compound, symmetry, theory, result, experiment
tetragonal ZrPd2Cu, I4/mmm, r2SCAN meta-GGA, density 9.85 g/cm³; energy above competing phases 24 meV/atom; cohesive energy 5.06 eV/atom; states at Fermi level 0.39 per eV per atom, -
Sc2Mo, P4/nmm, r2SCAN meta-GGA, density 4.82 g/cm³; energy above competing phases 45 meV/atom; cohesive energy 4.52 eV/atom; states at Fermi level 0.76 per eV per atom, -
hexagonal SrIn5, P6/mmm, r2SCAN meta-GGA, density 6.59 g/cm³; energy above competing phases 42 meV/atom; cohesive energy 2.60 eV/atom; states at Fermi level 0.47 per eV per atom, -
alpha-molybdenum disilicide, I4/mmm, r2SCAN meta-GGA, density 6.30 g/cm³; energy above competing phases -149 meV/atom; cohesive energy 5.46 eV/atom; states at Fermi level 0.07 per eV per atom, density = 6.28 g/cm³ (tetragonal MoSi2 type)
orthorhombic Nb3WSe2S6, Imm2, rev-vdW-DF2, density 5.81 g/cm³; energy above competing phases 33 meV/atom; states at Fermi level 0.64 per eV per atom, -
orthorhombic barium monoferrite, Cmc21, r2SCAN meta-GGA, density 4.83 g/cm³; energy above competing phases -45 meV/atom; cohesive energy 5.43 eV/atom, "density = 4.806 g/cm³ (orthorhombic, X-ray density, XRD Rietveld refinement)"
KZnScTe3, Cmcm, r2SCAN+rVV10, density 4.85 g/cm³; energy above competing phases 7 meV/atom; cohesive energy 3.55 eV/atom, -
Ca4SiAs, P4/mmm, r2SCAN+rVV10, density 2.52 g/cm³; energy above competing phases 22 meV/atom; cohesive energy 3.64 eV/atom; states at Fermi level 0.42 per eV per atom, -
hexagonal Li5Ni3N3, P-62m, r2SCAN meta-GGA, density 3.34 g/cm³; energy above competing phases -35 meV/atom; cohesive energy 3.69 eV/atom; states at Fermi level 0.30 per eV per atom, -
hexagonal Sc2Ni12P7, P-6, r2SCAN meta-GGA, density 6.82 g/cm³; energy above competing phases -27 meV/atom; cohesive energy 4.97 eV/atom; states at Fermi level 0.52 per eV per atom, -
orthorhombic MgAuZn, Cmcm, r2SCAN meta-GGA, density 9.06 g/cm³; energy above competing phases -12 meV/atom; cohesive energy 2.62 eV/atom; states at Fermi level 0.29 per eV per atom, -
In5Te6, R-3m, r2SCAN+rVV10, density 6.63 g/cm³; energy above competing phases 29 meV/atom; cohesive energy 2.97 eV/atom; states at Fermi level 0.34 per eV per atom, -
tetragonal Pr2MgNi2, P4/mbm, r2SCAN meta-GGA, density 6.34 g/cm³; energy above competing phases -10 meV/atom; states at Fermi level 0.67 per eV per atom, -
tetragonal MnFeCo6, P4/mmm, r2SCAN meta-GGA, density 8.51 g/cm³; energy above competing phases 28 meV/atom; cohesive energy 4.60 eV/atom; states at Fermi level 0.89 per eV per atom, -
triclinic Li2Fe3F8, P-1, r2SCAN+U, density 3.82 g/cm³; energy above competing phases 29 meV/atom, -
Na3OBr, Pm-3m, r2SCAN meta-GGA, density 2.93 g/cm³; energy above competing phases -6 meV/atom; cohesive energy 3.04 eV/atom, -